HSE06 on r²SCAN geometries run on a-InGaZnO4 model prepared by cooling at 270 K/ps, O atom (bonded to 1 In, 1 Ga and 2 Zn; 4.00 Å from the defect) at interstitial H (charge -1; as a hydroxyl; nearest metals Zn at 2.5 Å, Ga at 2.6 Å, Zn at 2.6 Å, Ga at 2.8 Å and In at 2.8 Å) (remark: such values missed their lab check; a learned potential made the glass; it may ionize in a larger cell; metals trap two of the electrons, and in HSE06 such forms are almost never as stable as charge +1) finished: quadrupole coupling C_Q of ¹⁷O = 2.72 MHz